Within r2SCAN+rVV10, the reaction Si-O + HBr → Si-Br + H-O of one molecule with one Si-O bond in organosilicate glass (SiCOH) with CH3/Si = 1 (Si22C22O33H66 model) (representative scissile bond of 1.63 Å, attacked Si center bearing 3 O and 1 C, departing O 2-fold coordinated by Si with a bond angle of 130°) (remark: this method missed its lab check on reaction energies; the glass is a bond-switching model) is found to have a reaction free energy (25 °C, 1 bar of each gas) of 0.97 eV, a reaction free energy (400 °C, 1 bar of each gas) of 1.53 eV and a reaction free energy (900 °C, 1 bar of each gas) of 2.23 eV.
Ge-doped polar orthorhombic Hf0.5Zr0.5O2 (Pca2₁) with Ge on 6.25% of cation sites ((111) film, +2% epitaxial strain, one Hf15Zr15Ge2O64 SQS supercell) was studied in r2SCAN+rVV10, where its crystal density equals 7.930 g/cc and its effective polar-mode frequency equals 270 cm⁻¹.
Al on Si's site next to interstitial F in α-quartz SiO2 in P3221 (charge -1, spin 1/2, about C1 symmetry, nucleus: F with 1 Si at 1.75 Å and 1 O at 1.99 Å, part of the defect, 1.99 Å from the atom with the most spin) was studied in r2SCAN on HSE06 geometries, where its Voronoi atomic spin population ρ equals 0.254 electrons.
gaseous SiCl2BrI (name: bromodichloroiodosilane) was studied in binary-encounter-Bethe (BEB) theory on Hartree-Fock orbitals with an ωB97M-V threshold (remark: not checked against measurements), where its electron-impact ionization rate constant (Maxwellian EEDF, T_e = 2 eV) equals 4.9e-16 m³/s, its electron-impact ionization rate constant (Maxwellian EEDF, T_e = 3 eV) equals 4.1e-15 m³/s, its electron-impact ionization rate constant (Maxwellian EEDF, T_e = 5 eV) equals 2.6e-14 m³/s and its electron-impact ionization rate constant (Maxwellian EEDF, T_e = 10 eV) equals 1.3e-13 m³/s.
RuH(PF3) adsorbed on Ru/Si-terminated CsCl-type RuSi(110) was studied in optB88-vdW//rev-vdW-DF2 (remark: the same calculation in rev-vdW-DF2 missed its lab check), where its energy of formation from Ru(s), HF(g), PH3(g) and H2(g) equals -2.11 eV.
C in Fd-3m, no. 227 (under negative hydrostatic pressure) was studied in DFT (r2SCAN), where its engineering volume strain ε_V at a direction-averaged linear strain of 0.8% equals 2.4 %, its engineering volume strain ε_V at a direction-averaged linear strain of 2% equals 6.1 %, its engineering volume strain ε_V at a direction-averaged linear strain of 4% equals 12.5 %, its engineering volume strain ε_V at a direction-averaged linear strain of 6% equals 19.1 %, its engineering volume strain ε_V at a direction-averaged linear strain of 8% equals 26.0 % and its engineering volume strain ε_V at a direction-averaged linear strain of 10% equals 33.1 %.
The reaction Si2H6(g) → SiH3* + SiH3* (dissociative adsorption) at two neighbouring top atoms (bare Si and bare Si) on otherwise H-covered Si(111) (1.15 nm² cell) was studied in r2SCAN+rVV10 (remark: not checked against measurements), where its ΔE_ads before reaction (negative if bound) equals -0.31 eV and its product energy referenced to the separated reactants equals -2.79 eV.
Within LAK on r2SCAN geometries, an O atom (of a hydroxyl; neighbours Zn at 1.97 Å (which has 4 O), Zn at 2.07 Å (4 O), Zn at 2.15 Å (4 O); H at 1.006 Å; 1.01 Å from the defect) at interstitial H (charge +1; as a hydroxyl; nearest metals Zn at 2.4 Å, Zn at 2.5 Å, Zn at 2.6 Å, In at 2.7 Å and Zn at 2.8 Å) in amorphous In-Zn mixed oxide with a molar In-to-Zn ratio of 1:3 (remark: such values missed their lab check; a learned potential made the glass; includes a lasting rearrangement of the glass) is found to have a C_Q (e²qQ/h) of ¹⁷O of -4.47 MHz and an asymmetry parameter of the nuclear quadrupole interaction of 0.35.
tungsten on the hafnium site near the interface of a-HfO2 on a-InGa3Zn2O8 (0.6 Å deep in the a-HfO2 layer measured from interface 2, bonded to 6 O) was studied in HISS (remark: one site in one model; shallow levels aren't counted), where its energetically favored charge state with the Fermi level at the top of the valence band of amorphous InGa3Zn2O8 equals 2 e and its stable charge state with the Fermi level at the conduction band minimum of a-InGa3Zn2O8 equals 1 e.
Within DFT-LDA, the monoclinic P21/c phase of ZrO2 with 12.5% of its cations replaced by Si plane by plane in adjacent cation planes normal to a of the polar phase (Zr28Si4O64 periodic cell, no epitaxial constraint, relaxed lattice) (remark: not checked against measurements) is found to have a mean electronic dielectric constant of 5.11.
Within PBEsol ΔSCF on r2SCAN+rVV10 geometries, a Cl atom (in BCl2; bonded to B) of reacted BCl3 (split into BCl2 (on O and Ru) and Cl (on Ru)) on Ru(0001), with a quarter layer of O in hcp hollows (2×2) (coverage 0.99 per nm²) (remark: not checked against measurements; other products may be lower) is found to have a chemical shift of the chlorine 2p3/2 binding energy relative to chlorine bonded to boron in BCl3 vapour, corrected by adding the work function of the adsorbate-free surface of -1.98 eV.
Within B2GP-PLYP-D3(BJ)//ωB97X-D3(BJ), the gas-phase dissociative ionization e⁻ + SiCl3(OSiMe3) → SiCl2(OSiMe3)⁺ + Cl + 2 e⁻ (remark: not checked against measurements) is found to have an E_th (thermochemical, 0 K) of 11.68 eV.
An O atom (bonded to 2 In and 1 Ga; 2.83 Å from the defect) at an O vacancy holding two H (charge +2; as one H on metal and a hydroxyl; the missing O was bonded to 3 In and 1 Ga; nearest metals Ga at 1.9 Å, In at 2.3 Å, In at 2.4 Å, In at 2.6 Å and In at 3.5 Å) in amorphous InGaZnO4 of low density (5.53 g/cm³) was studied in HSE06 on r2SCAN geometries (remark: such values missed their lab check; a learned potential made the glass; includes a lasting rearrangement of the glass; the sign means little, as η is near 1), where its C_Q (e²qQ/h) of ¹⁷O equals 4.63 MHz.
Within DD-r2SCAN, the H-vacancy pair (H_{i}–V_{Zn}) in zincite (OZn) (most favourable atomic arrangement for each defect charge) (remark: not checked against measurements) is found to have a relaxation volume (charge state -1, electron reservoir at the VBM) of -0.8 Å³, a V_rel (q = -1, E_F = CBM) of -3.3 Å³, a dE_f/dε_∥ ((001) biaxial strain, tension positive, charge state -1, E_F = E_VBM) of 19 meV/%, a lowest slope of formation energy vs. tensile strain among defect orientations, uniaxial stress along [100], charge -1, Fermi level at the valence band maximum of -2 meV/% and a strain coefficient of the formation energy (tension positive) for uniaxial loading along [100] with free lateral relaxation, most positive over orientations, charge -1, Fermi level at E_V of 9 meV/%.
Within rev-vdW-DF2, cyclo[C(CH2CH3)(O)CHCHCHCHCH]* → CH3CH2C(O)CHCHCHCHCH* on Mo(110) (remark: not checked against measurements) is found to have a reaction energy with each species adsorbed separately of -0.47 eV.
Within scalar-relativistic ωB97M-V, the isolated neutral Na–Te diatomic system (classical trajectories on the repulsive branch of the lowest potential curve found, at the stated c.m. energy) (remark: not checked against measurements) is found to have a transport cross-section σ_tr at E = 100 eV of 3.66 Å², a transport cross-section σ_tr at E = 300 eV of 2.21 Å² and a transport cross-section σ_tr at E = 1000 eV of 1.09 Å².
an isolated pair of neutral Zn and Y atoms (lowest electronic state found, relative to the separate atoms) was studied in scalar-relativistic Hartree-Fock (remark: not checked against measurements), where its interaction energy ΔE_int at 2 Å equals 4.171 eV, its interaction energy ΔE_int at 2.2 Å equals 2.268 eV, its interaction energy ΔE_int at 2.4 Å equals 1.275 eV, its interaction energy ΔE_int at 2.6 Å equals 0.816 eV and its interaction energy ΔE_int at 2.8 Å equals 0.566 eV.
HfNiAl in P-62m (r2SCAN structure) was studied in DFT (PBEsol), where its product of bulk resistivity and electron mean free path for current along a, with constant mean free path equals 97.3 ×10⁻¹⁶ Ω m², its product of bulk resistivity and electron mean free path for current along c, with constant mean free path equals 8.94 ×10⁻¹⁶ Ω m² and its ρλ product (constant mean free path, from the direction-averaged conductivity) equals 22.7 ×10⁻¹⁶ Ω m².
Within RPBE + a wind-force scattering model, the jump of one host Ni atom into a neighboring Ni vacancy in Ni5Al3 in Cmmm (2.6 Å jump with fractional vector 0.28, 0, 0.5, from the 2a Ni site to the 4h Ni site, with the a axis shorter than b) (remark: the same calculation in r2SCAN missed its lab check; its sign is often wrong in transition metals) is found to have a K (= Z*_w·ρ, j ∥ jump direction, negative along the electron flow) of -70 μΩ-cm.
A vacancy of Al in alpha-Al2O3 in R-3c (charge +1, spin 1, about C1 symmetry, nucleus: O with 1 O at 1.48 Å and 2 Al at 1.99 to 2.10 Å, 2.7 Å from the atom with the most spin) was studied in hybrid DFT (HSE06) (remark: the state is in doubt), where its p-orbital spin population in the atom's PAW sphere equals 0.031 electrons.
Within DFT-LDA, Hf0.5Zr0.5O2:La (Pca2₁, 6.25% cation-site substitution, 1.56% of O sites vacant for charge balance) (in-plane cell vectors of the polar phase's (001) plane scaled by -2% biaxial strain, own orientation of lowest energy, one special quasi-random Hf15Zr15La2O63 cell) (remark: not checked against measurements) is found to have a smallest pseudocubic lattice constant of 4.922 Å, a second-longest pseudocubic lattice parameter of 5.121 Å and a longest pseudocubic lattice constant of 5.247 Å.
Within PBE0-D3(BJ)//ωB97X-D3(BJ), the gas-phase dissociative ionization e⁻ + Pd(allyl)F → Pd(allyl)⁺ + F + 2 e⁻ (remark: not checked against measurements) is found to have an E_th (thermochemical, 0 K) of 10.68 eV.
Within hybrid DFT (HSE06), O interstitial in amorphous In-Ga-O (In:Ga = 1:2) (site forming a peroxide in charge state 0, one O bonded to Ga (1.95 Å) and In (2.36 Å), the other to Ga (1.91 Å) and In (2.17 Å)) (remark: a learned potential made the glass; not checked against measurements, and a related check on crystals missed; a single hole may be bound too weakly; one site in one model; includes a lasting rearrangement of the glass) is found to have a (0/-1) defect level below the bottom of the conduction band of 1.19 eV, a (-1/-2) defect level below the bottom of the conduction band of 1.51 eV, an acceptor ionization energy (0/-1) of 1.61 eV and a (-1/-2) defect level above the top of the valence band of 1.29 eV.
the gas-phase dissociation GaMe2(tBu)⁺ → GaMe2⁺ + tBu was studied in ωB97M-V//ωB97X-D3(BJ) (remark: not checked against measurements), where its dissociation energy (T = 0 K) equals 1.11 eV.
Acetylacetone (enol) adsorbed on amorphous HfO2 surface bearing 6.7 OH groups per nm² (1.19 nm² surface unit cell, gas-phase pressure of 10 Pa) was studied in transition-state theory on r2SCAN+rVV10 (remark: not checked against measurements; one patch of a glass that a learned potential made), where its log10 of the equilibrium fractional coverage by the intact molecule at 250 °C, ignoring reactions equals -1.3.
the gas-phase ion-pair formation e⁻ + CoCp(N2) → Co(N2)⁺ + Cp⁻ + e⁻ was studied in ωB97M-V//ωB97X-D3(BJ) (remark: not checked against measurements), where its E_th (thermochemical, 0 K) equals 8.39 eV.
the aqueous cleavage of the Si-O bond of SiF-O at a corner of the cage Si4O6, whose other corners bear H (a cluster model of SiO2) by HF with H3O⁺ (3 extra explicit H2O, [preassociated etchant] = 1 M, associative mechanism) was studied in PBE0-D3(BJ)/SMD//B3LYP-D4 (remark: this method missed its lab check; in ωB97M-V/SMD it lies below a neighboring minimum, so is no barrier from that side), where its Gibbs free energy of TS2 (Si–O bond cleavage with H transfer) relative to the separated reactants at 25 °C equals 23.6 kJ mol⁻¹.
Within scalar-relativistic r2SCAN, the isolated neutral Al–Re diatomic system (lowest electronic state found, interaction energy divided by the bare nuclear Coulomb repulsion) (remark: not checked against measurements) is found to have an interatomic screening function at 0.6 Å separation of 0.0328, an interatomic screening function at 0.7 Å separation of 0.0225 and an interatomic screening function at 0.8 Å separation of 0.0160.
P at the Si position in sinoite (N2OSi2) (charge -2, spin 1/2, about C1 symmetry, nucleus: Si with 3 N at 1.63 to 1.78 Å and 1 O at 1.66 Å, 3.94 Å from the atom with the most spin) was studied in DD-PBE0 on HSE06 geometries (remark: this charge is never the stable one), where its Voronoi atomic spin population ρ equals 0.010 electrons.
Within optB88-vdW//rev-vdW-DF2, *Ir(CH2CHCH2)(CO)3 + *O → *Ir(CH2CHCH2)(CO)2 + *CO2 on Ir(211) (remark: this method puts whole depositions too far uphill) is found to have a reaction energy with each species adsorbed separately of -1.15 eV.
the gas-phase dissociative ionization e⁻ + AlMe(nPr) → Al(nPr)⁺ + CH3 + 2 e⁻ was studied in ωB97M-V//ωB97X-D3(BJ) (remark: not checked against measurements), where its E_th (thermochemical, 0 K) equals 9.10 eV.
Ge-Ge bond cleavage in GeF3-GeH3 (a cluster model of germanium) by HF2⁻ in aqueous solution (1 M etchant, 3 more waters treated explicitly, associative channel, distinct from the lowest-lying path found) was studied in PBE0-D3(BJ)/SMD//B3LYP-D4 (remark: this method missed its lab check; rough, as a constrained structure stands in for a saddle; ωB97M-V's barriers for Ge and SiGe are far above those from measured etch rates), where its activation free energy at 25 °C (largest rise from the reactants or any earlier minimum) equals 139.9 kJ mol⁻¹.